DFT results

Formula  Method  Remark  σ[ε(+2/0)] across sites at the VBM [eV]  Standard deviation of the (+2/0) charge transition level above the VBM, across sites at the top of the valence band [eV]
self-trapped holes (a peroxide at charge +2) in amorphous In-Ga-Zn oxide (In:Ga:Zn = 4:2:3)  HISS  a learned potential made the glass; not checked against measurements, and a related check on crystals missed  0.19  0.17
self-trapped holes (a peroxide at charge +2) in amorphous In-Ga-Zn oxide (In:Ga:Zn = 2:3:1)  HSE06 (relaxed in HSE06)  a learned potential made the glass; not checked against measurements, and a related check on crystals missed  0.25  0.18